First-principles data

* a-SiO2 (4.1 OH/nm²), C atom (in C4H12NSi; bonded to 3 H and N; one of 2 alike) of the adsorbed product of the step O-H* + SiMe2(NMe2)2 → O-SiMe2(NMe2)* + HNMe2, coverage 0.69 per nm²: r2SCAN on r2SCAN+rVV10 geometries (remark: one small patch, and a learned potential made the glass; the surface is metastable, as it has a lower form; the product may have lower forms) net Bader charge of the carbon atom in the ground state 0.34 e, Bader charge of C with the core hole (hole charge included) -0.80 e, increase in the adsorbate's Bader electron population with the core hole (an overestimate of the charge transfer) 0.07, difference between the highest and lowest initial-state C 1s shifts of like atoms 0.17 eV